Simulation summary

formula, symmetry, method, remark, formation energy per atom [eV atom⁻¹], observed
CdS, P63mc, PET-OMat-S (machine-learned potential), -, -0.65, "CdS (α (hexagonal), P63mc): formation enthalpy -162 kJ/mol (298 K)"
orthorhombic ordered Sn0.5Ge0.5Se, "Pmn21, no. 31", DFT (LDA), doubtful: it includes the strain energy of another functional's geometry, -0.30, -